{"compound": "4H-SiC", "space_group": "P6₃mc", "system": "Si on the C site adjacent to a vanadium-for-Si substitution, 4H polytype, charge -1, spin 1, on the quasi-cubic site of C and the quasi-cubic site of Si, about C3v symmetry, nucleus: C with 3 Si at 1.83 to 1.84 Å and 1 V at 2.00 Å, 2.0 Å from the atom with the most spin, mean of 3 alike", "method": "PBEsol on HSE06 geometries", "isotropic ¹³C hyperfine coupling a [MHz]": -7.40, "axial ¹³C hyperfine coupling b (A∥ = a + 2b) [MHz]": 1.70, "net spin on the atom (in its Voronoi cell) [electrons]": 0.026}
{"compound": "reaction Sc(Me-amd)Cp2* → Sc(Me-amd)(Cp)* + (Cp)* on Al/Sc-terminated Al3Sc(111) precovered with 2.0 (Cp) per nm²", "system": "2.03 nm² cell, Me-amd: N,N'-dimethylacetamidinate", "method": "rev-vdW-DF2", "remark": "this method missed its lab check on clean surfaces' barriers; the path may rise further; any barrier to entering the layer is left out; only an estimate, as no saddle converged", "energy of the transition state relative to the gas-phase reactant [eV]": -0.37}
{"compound": "gas-phase dissociative ionization e⁻ + RuH(hfac)(CO)2 → Ru(hfac)(CO)2 + H⁺ + 2 e⁻", "system": "hfac: hexafluoroacetylacetonato", "method": "B2GP-PLYP-D3(BJ)//ωB97X-D3(BJ)", "remark": "not checked against measurements", "thermochemical threshold energy at 0 K [eV]": 16.44}
{"compound": "AlN held in the flat h-BN-type structure with 16.7% cation substitution by yttrium arranged as complete [0001] columns", "system": "no external stress, supercell composition Al₄₀Y₈N₄₈", "method": "r2SCAN+rVV10", "volume per cation site [Å³]": 21.96, "c/a ratio": 1.316}
{"compound": "aqueous-phase scission of the Si-C linkage by HF in the Si(CH₃)(OH)₂-CH₃ cluster representing a low-κ SiCOH dielectric", "system": "with 3 extra water molecules treated explicitly, 1 mol L⁻¹ etchant, via a dissociative pathway", "method": "DLPNO-CCSD(T)/CBS//B3LYP-D4 plus ωB97M-V/SMD solvation", "remark": "this method missed its lab check", "Gibbs energy of the reactant complex relative to the separated reactants (25 °C) [kJ/mol]": 25.3, "Gibbs energy of the first transition state relative to the separated reactants (Si-C breaks and 3 H transfers, 25 °C) [kJ/mol]": 178.7, "Gibbs energy of the intermediate relative to the separated reactants (with the bond broken and nothing in its place, 25 °C) [kJ/mol]": 122.3, "Gibbs energy of the product complex relative to the separated reactants (25 °C) [kJ/mol]": -101.4}
{"compound": "a-Si₃N₄ with NH₂ and NH surface densities of 4.3 and 4.3 nm⁻²", "system": "band of the symmetric N-H stretch of weakly hydrogen-bonded NH2 bonded to Si (mixed with the symmetric N-H stretch of weakly hydrogen-bonded NH2 bonded to Hf and Si; one mode per cell) at the reacting site after the step N-H* + HfCl4 → N-HfCl3* + HCl, cell area 1.2 nm²", "method": "r2SCAN+rVV10", "remark": "such values missed their lab check in r2SCAN+rVV10; one small patch, and a learned potential made the glass; the product may have lower forms; rough for a hydrogen-bonded group", "anharmonic wavenumber (Morse estimate) [cm-1]": 3280}
{"compound": "monoclinic HfO2", "space_group": "P21/c", "system": "Sr on Hf's site next to interstitial Li, charge 0, spin 1/2, about C1 symmetry, nucleus: Sr with 7 O at 2.27 to 2.52 Å, part of the defect, 4.43 Å from the atom with the most spin", "method": "r2SCAN on HSE06 geometries", "remark": "this charge is never the stable one; the isotropic part lacks core polarization", "isotropic ⁸⁷Sr hyperfine coupling a [MHz]": -12.4, "axial ⁸⁷Sr hyperfine coupling b (A∥ = a + 2b) [MHz]": -3.12}
{"compound": "the reaction cyclo[C(CH2CH3)(SiH2)CHCHCHCH]* → cyclo[C(CH2CH3)(SiH)CHCHCHCH]* + H* on Co/Si-terminated CoSi2(110)", "method": "harmonic transition-state theory on rev-vdW-DF2", "remark": "this method missed its lab check on barriers; no saddle was found on the path", "log10 of the forward rate constant in s⁻¹ (200 °C)": 12.5, "log10 of the forward rate constant in s⁻¹ (300 °C)": 12.7, "log10 of the forward rate constant in s⁻¹ (400 °C)": 12.9, "log10 of the backward rate constant in s⁻¹ (300 °C, per site at unit coverages)": 12.9}
{"compound": "isolated Cl atom adsorbed on the bare Ta termination of θ-TaN(0001)", "method": "transition-state theory on r2SCAN+rVV10 with rev-vdW-DF2's prefactor", "remark": "this method missed its lab check on barriers; the program warned about an electronic state; the slab's magnetism may be an artefact", "rate per path of hopping in the easiest direction (25 °C) [s⁻¹]": 16000, "rate per path of hopping in the easiest direction (100 °C) [s⁻¹]": 790000, "rate per path of hopping in the easiest direction (250 °C) [s⁻¹]": 6.7e+07, "rate per path of hopping in the easiest direction (400 °C) [s⁻¹]": 8e+08}
{"compound": "initially clean Ge(100)-p(2×2) with buckled dimers after adsorption of 12.5 S atoms per nm²", "system": "reaction S(g) → S(surface), 1.28 nm² surface cell", "method": "HSE06//r2SCAN+rVV10", "remark": "r2SCAN+rVV10 missed its lab check on metals; a rebuilt layer, which a real surface needn't reach", "mean reaction energy (from zero up to this coverage) [eV]": -3.76}
{"compound": "Ti₅Si₃", "space_group": "P6₃/mcm", "system": "Ga solute, element-rich limits at μ_i = μ_i(pure element) or where a vacancy formation energy reaches zero, other compounds neglected", "method": "r2SCAN", "remark": "this method missed its lab check; this route is in doubt", "equilibrium activation energy of diffusion by Ti vacancies, from its most stable site (Ti-rich) [eV]": 8.30, "equilibrium activation energy of diffusion by Ti vacancies, from its most stable site (Si-rich) [eV]": 3.82}
{"compound": "TiAl₃", "space_group": "I4/mmm", "system": "vacancy-mediated Cr diffusion, initial configuration Cr on Al site plus V(Al), ground-state pair has Cr shifted to the Ti site", "method": "optB86b-vdW on r2SCAN geometries", "remark": "not checked against measurements; the host rearranges differently round the pair and the lone vacancy", "solute-vacancy binding energy (positive if they attract) [eV]": 0.46}
{"compound": "Y–O bond cleavage in YF₂(H₂O)-OY(OH)₂(H₂O) (a cluster model of Y₂O₃) by H₂O₂ in aqueous solution with the reagent's O–O bond left intact", "system": "pathway with the entering group first bound to the metal, at 1 M etchant with 3 more explicit waters", "method": "ωB97M-V/C-PCM//B3LYP-D4", "remark": "this method missed its lab check; the change with temperature is unreliable; the metal has fewer neighbors than in many solids, so may react far more easily than its film; the metal may hold too few waters; ωB97M-V's barriers on metals are below measured ones; forms with a further bridge, which can be much lower, were left out", "log10 of the Eyring rate per bond in s⁻¹ (80 °C, 1 mol/L of etchant)": 4.0}
{"compound": "α-quartz SiO₂(0001) surface with 9.7 F atoms/nm²", "system": "etch step (*O)SiF3 + HF(g) + NH3(g) → *OH + NH3(g) + SiF4(g) (HF breaking the last Si-O back bond, with NH3 as the proton's relay; once the site has reacted with 1 HF), 1.44 nm² surface cell", "method": "transition-state theory on HSE06-D3(BJ)//r2SCAN+rVV10 with a ωB97M-V cluster correction", "remark": "r2SCAN+rVV10 missed its lab check on barriers; a barrierless path may exist; the products lie above the transition state", "log10 of the rate constant of crossing the barrier in s⁻¹ (from an intermediate, 25 °C)": 1.1, "log10 of the rate constant of crossing the barrier in s⁻¹ (from an intermediate, 250 °C)": 6.0, "log10 of the rate constant of crossing the barrier in s⁻¹ (from an intermediate, 600 °C)": 8.6}
{"compound": "near-interface N_C in SiO₂/4H-SiC (polar faces)", "system": "4H-SiC(0001)/SiO₂, Si face, interface 1, 3.9 Å inside the SiC, site coordination 4 Si", "method": "HSE06", "remark": "one site in one model; shallow levels aren't counted", "stable charge across the gap of 4H-SiC [e]": 1}
{"compound": "layered hexagonal ZnO doped with 25 cat% Cd, held flat", "system": "0% biaxial strain relative to the wurtzite phase's (0001) plane, one Zn₃₆Cd₁₂O₄₈ SQS cell", "method": "r2SCAN", "remark": "not checked against measurements", "energy relative to the wurtzite film [meV per formula unit]": 226.7}
{"compound": "HfZrO₄", "space_group": "Pc", "system": "Y-for-Zr substitution adjacent to an O monovacancy, alloy with ordered site occupancies, energetically preferred defect structure taken separately for each charge", "method": "DD-r2SCAN", "remark": "the supercell may bias an open shell's anisotropy; not checked against measurements", "slope of the formation energy with tensile biaxial strain in the (001) plane (charge 0) [meV/%]": -45, "slope of the formation energy with tensile strain under uniaxial stress along [100] (charge 0) [meV/%]": -9}
{"compound": "the gas-phase silylation Ru(CH2CHCH2)2(cod) + Si2H6 → Ru(CH2CHCH2)(SiH3)(cod) + SiH3CH2CHCH2", "system": "cod: 1,5-cyclooctadiene", "method": "ωB97X-D3(BJ)", "Ru-Si distance (new bond in the first product) [Å]": 2.30, "Ru-Si Mayer bond order (new bond in the first product)": 1.05, "Hirshfeld charge on the Ru in the first product [e]": 0.31, "Si-C distance (new bond in the second product) [Å]": 1.88, "Si-C Mayer bond order (new bond in the second product)": 1.03, "Hirshfeld charge on the Si in the second product [e]": 0.31}
{"compound": "perovskite SrHfO3 with 1 Zn for Hf and 2 Ta for Hf in 8 formula units", "system": "lowest arrangement found, stress-free, space group P-1, pseudocubic axes a ≤ b ≤ c", "method": "PBEsol", "remark": "the same calculation in PBEsol on the r2SCAN+rVV10 structure missed its lab check", "optical permittivity along a": 4.56, "optical permittivity along b": 4.54, "optical permittivity along c": 4.56}
{"compound": "a-InGaO (In:Ga = 2:1)", "system": "O atom (neighbours In at 2.12 Å (which has 5 O), In at 2.20 Å (6 O), In at 2.31 Å (6 O), In at 2.33 Å (5 O)), sample 1, generated by quenching, no defect introduced, smeared by 1 eV, energy axis anchored to the peak position measured for ZnO", "method": "LAK with a full core hole on r2SCAN geometries", "remark": "not checked against measurements; a learned potential made the glass", "peak cross-section of the O K-edge absorption (1st of 3 peaks) [Mb]": 1.31, "peak cross-section of the O K-edge absorption (2nd of 3 peaks) [Mb]": 0.93, "peak cross-section of the O K-edge absorption (3rd of 3 peaks) [Mb]": 0.46}
{"compound": "RhAl", "space_group": "Pm3̄m", "system": "Ge-for-Al substitution", "method": "r2SCAN", "Bader charge of Ge [e]": 0.38, "magnetic moment of Ge [μB]": 0, "relaxation volume [Å³]": 1.4, "shortest Ge-Rh distance [Å]": 2.56, "shortest Ge-Al distance [Å]": 3.01}
{"compound": "a bilayer of GaSe-type Ga2SSe (Se-Ga-Ga-S from the bottom) on GaSe-type Ga2SSe (S-Ga-Ga-Se from the bottom) in AbbA AccA stacking", "system": "sites lettered from the bottom, anions in capitals", "method": "optB86b-vdW", "remark": "not checked against measurements; sensitive to the choice of valence shells", "energy relative to AbbA BaaB stacking [meV per unit cell]": 63.65, "interlayer spacing between the facing atomic planes [Å]": 3.834}
{"compound": "IrSi", "space_group": "Pnma", "system": "Bi migration by the vacancy mechanism, on Si's site, paired with a vacancy of Si, axes b < a < c", "method": "PBEsol on r2SCAN geometries", "remark": "not checked against measurements", "solute-vacancy binding energy (positive if they attract) [eV]": 0.69}
{"compound": "non-crystalline In–Ga–Zn oxide with [In]:[Ga]:[Zn] = 2:1:2", "system": "O atom (bonded to 1 In and 3 Zn; 3.85 Å from the defect) at two interstitial H from a split H2 (charge 0; as one H on metal and a hydroxyl; the metals nearest to either H are In at 1.9 Å, Zn at 2.4 Å, Zn at 2.4 Å, Zn at 2.5 Å and Zn at 2.5 Å)", "method": "r2SCAN", "remark": "such values missed their lab check; a learned potential made the glass", "quadrupole coupling C_Q of ¹⁷O [MHz]": -3.58, "field-gradient asymmetry η": 0.42}
{"compound": "hexagonal wurtzite Al₀.₆₇Sc₀.₃₃N(0001) slab between the Ti-terminated (111) surfaces of two TiN electrodes shorted together", "system": "8 cation planes thick, ordered alloy with zigzag chains of the rarer cation, rock-salt TiN strained to fit the film, abrupt single-domain model, polarized from bottom to top, with one added H atom in the layer of cation plane 4 from the bottom, one per 55 Å², neutral cell", "method": "r2SCAN+rVV10", "remark": "not checked against measurements; the electrode is strained by up to 5.6%", "formation energy of the added H (relative to H2 at 0 K, uncorrected) [eV]": 1.40, "number of electrons that the defect gives the bottom electrode's own atoms (Bader)": 0.21, "number of electrons that the defect gives the top electrode's own atoms (Bader)": -0.02, "Bader charge of the added H [e]": 0.34}
{"compound": "AlH(iPr-amd) adsorbed on Al-terminated Ni2Al3(10-11)", "system": "iPr-amd: N,N'-diisopropylacetamidinate", "method": "optB88-vdW//rev-vdW-DF2", "remark": "the same calculation in rev-vdW-DF2 missed its lab check", "formation energy (against Al(s), CH4(g), NH3(g) and H2(g)) [eV]": 3.63}
{"compound": "cubic Y2O3", "space_group": "Ia-3", "system": "N on O's site next to N on O's site, charge +2, C2 symmetry, local vibrational mode: the only one, mainly a stretch of N-N", "method": "r2SCAN", "remark": "its lab check passed, but had no case like this", "harmonic wavenumber [cm-1]": 1438, "harmonic wavenumber (¹⁵N in place of ¹⁴N at both of the defect's N) [cm-1]": 1390}
{"compound": "a shorted capacitor of tetragonal (P4mm) KNbO3 (001) between Fe(001) electrodes", "system": "17 cation planes thick, ending in NbO2, bcc Fe strained to fit the film, abrupt single-domain model, planes counted from the interface that the polarization points away from", "method": "r2SCAN+rVV10", "remark": "not checked against measurements", "out-of-plane polar cation-anion offset in cation plane 7 [Å]": 0.09, "out-of-plane polar cation-anion offset in cation plane 8 [Å]": 0.05, "out-of-plane polar cation-anion offset in cation plane 9 [Å]": 0.09, "out-of-plane polar cation-anion offset in cation plane 10 [Å]": 0.05, "out-of-plane polar cation-anion offset in cation plane 11 [Å]": 0.09, "out-of-plane polar cation-anion offset in cation plane 12 [Å]": 0.05}
{"compound": "amorphous Ga-Zn oxide (Ga:Zn = 2:1)", "system": "Ga atom (bonded to 4 O; 3.74 Å from the defect) at an O vacancy (charge +2; the missing O was bonded to 2 Ga and 1 Zn; nearest metals Ga at 1.9 Å, Ga at 2.0 Å, Zn at 2.0 Å, Zn at 3.2 Å and Ga at 3.3 Å)", "method": "r2SCAN", "remark": "not checked against measurements; a learned potential made the glass; includes a lasting rearrangement of the glass; without the cell's charged background, about 0.2 eV higher per unit of positive charge; with the core hole its sign may differ", "initial-state Ga 1s binding-energy shift (relative to its element's mean in the defect-free film) [eV]": -0.71, "initial-state Ga 1s binding-energy shift (relative to the same atom without the defect) [eV]": -0.26}
{"compound": "single Cu adatom on the Au(100) surface", "method": "PBEsol", "remark": "the same calculation in r2SCAN+rVV10 missed its lab check on metal adatoms", "adsorption energy from the free atom (negative if bound) [eV]": -3.592}
{"compound": "bixbyite In₂O₃", "system": "Hg-for-In substitution, charge 0, spin 1/2, on the In site with 6 O at a mean 2.19 Å, about C2 symmetry, nucleus: In with 6 O at 2.16 to 2.19 Å, 2.19 Å from the atom with the most spin, mean of 2 alike", "method": "r2SCAN on HSE06 geometries", "quadrupole coupling eQVzz/h of ¹¹⁵In [MHz]": 149, "net spin on the atom (in its Voronoi cell) [electrons]": 0.000}
{"compound": "regular Si-O bond near the interface of HfO₂/SiO₂ on Si(110)", "system": "1.0 Å into the amorphous SiO2 from interface 1, the upper (110) face of Si against SiO2, total charge 0, reaction: among the atoms of Si-O + H2O, a step that breaks O-H and forms O-H, O-Hf and Si-O", "method": "r2SCAN+rVV10 + transition-state theory with a kT/h prefactor", "remark": "one path at one site in one model; a more direct path may be much lower; may include a change elsewhere in the stack; not checked against measurements", "log10 of the zero-point-corrected forward rate per second (at 125 °C)": 5.7, "log10 of the zero-point-corrected forward rate per second (at 400 °C)": 8.8, "log10 of the zero-point-corrected reverse rate per second (at 125 °C)": 10.0, "log10 of the zero-point-corrected reverse rate per second (at 400 °C)": 11.4}